Calculated properties

hexagonal La2O3, Ni_La, charge -2, spin 1/2, about C1 symmetry, nucleus: Ni with 3 O at 1.94 to 2.10 Å and 2 La at 3.00 to 3.02 Å, part of the defect and with the most spin by HSE06 (remark: transition-metal guests' couplings missed their lab check; much of the isotropic part may be the PAW potential's error; the orbital term is left out, and may be large) => principal component of A(⁶¹Ni) with the smallest absolute value 15.6 MHz, nickel-61 hyperfine interaction tensor eigenvalue of second-largest magnitude -54.3 MHz, principal component of A(⁶¹Ni) with the largest absolute value 208 MHz, core spin-polarization part of the ⁶¹Ni Fermi contact interaction 90.0 MHz